Computed values

CH3-functionalized a-SiO2 with 4.1 Si-CH3 sites per nm², Si atom (in Cl3Si; bonded to 3 Cl, and to O of the surface) of reacted SiCl4 (split into Cl3Si (on O) and Cl (on Si)), coverage 0.69 × 10¹⁴ cm⁻²
functional: PBEsol ΔSCF on r²SCAN+rVV10 geometries
remark: not checked against measurements; one small patch, and a learned potential made the glass; other products may be lower
Si 2p3/2 binding energy shift relative to Si bonded to 4 Cl in gas-phase SiCl4: -1.60 eV

bare α-Al2O3(0001), Si atom (in C2H6FSi; bonded to F and 2 C, and to O of the surface) of reacted SiMe3F (split into C2H6FSi (on Al and O) and CH3 (on Al)), coverage 0.73 per nm²
functional: r²SCAN ΔSCF on r²SCAN+rVV10 geometries
remark: not checked against measurements; other products may be lower
core-level Si 2p3/2 binding-energy shift (relative to Si bonded to F and 3 C in gaseous SiMe3F): 0.62 eV
initial-state part of the Si 2p3/2 shift (relative to Si bonded to F and 3 C in gaseous SiMe3F): 1.63 eV
final-state (screening) part of the Si 2p3/2 shift (relative to Si bonded to F and 3 C in gaseous SiMe3F): -1.01 eV

Ru(0001) surface with a 1/4 ML p(2×2) oxygen adlayer in hcp hollow sites, Si atom (in H4NSi3; bonded to 2 H and N, and to Ru of the surface) of reacted trisilylamine (split into H4NSi3 (on O and Ru) and 5 × H (on Ru)), coverage 0.99 × 10¹⁴ cm⁻²
functional: r²SCAN ΔSCF on r²SCAN+rVV10 geometries
remark: not checked against measurements; other products may be lower
Si 2p3/2 core-level shift with respect to gaseous SiH3(NSi2H6) (its Si bound to 3 H and N) after addition of the adsorbate-free surface work function: -2.32 eV
initial-state part of the Si 2p3/2 shift (relative to Si bonded to 3 H and N in gaseous SiH3(NSi2H6), after adding the adsorbate-free surface's work function): 0.58 eV
final-state (screening) part of the Si 2p3/2 shift (relative to Si bonded to 3 H and N in gaseous SiH3(NSi2H6), after adding the adsorbate-free surface's work function): -2.90 eV

2×1-reconstructed Si(100) slab with both atoms of every dimer singly H-terminated, Si atom (in H2ISi; bonded to 2 H and I, and to Si of the surface) of the adsorbed product of the step Si-H* + SiH2I2 → Si-SiH2I* + HI, coverage 0.85 × 10¹⁴ cm⁻²
functional: r²SCAN ΔSCF on r²SCAN+rVV10 geometries
remark: not checked against measurements; the product may have lower forms
Si 2p3/2 core-electron binding energy shift (ΔCEBE) from Si attached to 2 H and 2 I in an isolated SiH2I2 molecule: -2.65 eV
initial-state contribution to the Si 2p3/2 core-level shift relative to Si bonded to 2 H and 2 I in gas-phase SiH2I2: -0.93 eV
final-state contribution to the Si 2p3/2 core-level shift relative to Si bonded to 2 H and 2 I in gas-phase SiH2I2: -1.72 eV

bare monoclinic HfO2(001), Si atom (in C3H9Si; bonded to 3 C, and to O of the surface) of reacted SiMe3Cl (split into C3H9Si (on O) and Cl (on Hf)), coverage 0.95 per nm²
functional: r²SCAN ΔSCF on r²SCAN+rVV10 geometries
remark: not checked against measurements; the surface is metastable, as it has a lower form; other products may be lower
ΔE_B(Si 2p3/2) relative to Si bound to one Cl and 3 C in gaseous (CH3)3SiCl: -0.73 eV
initial-state part of the Si 2p3/2 shift (relative to Si bonded to 3 C and Cl in gaseous SiMe3Cl): 0.24 eV
final-state (screening) part of the Si 2p3/2 shift (relative to Si bonded to 3 C and Cl in gaseous SiMe3Cl): -0.97 eV